Formula  Case  Method  ΔQ (+2/+1) [amu^½ Å]  ΔR_max between charge states +2 and +1 [angstrom]
diamond cubic Si  substitutional Te (TeSi), spin state with total moment 0 μB for defect charge +2 and 1 μB for defect charge +1  r2SCAN meta-GGA  0.38  0.03